compound; case; functional; closest zirconium–phosphorus distance, charge state +1 [Å]; Zr displacement from the ideal lattice site, charge state +1 [Å]; closest zirconium–phosphorus distance, charge state 0 [Å]; Zr displacement from the ideal lattice site, charge state 0 [Å]; closest zirconium–phosphorus distance, charge state -1 [Å]; Zr displacement from the ideal lattice site, charge state -1 [Å]
GaP (gallium phosphide); substitutional Zr impurity at the Ga site; r2SCAN; 2.51; 0.16; 2.51; 0.11; 2.49; 0.01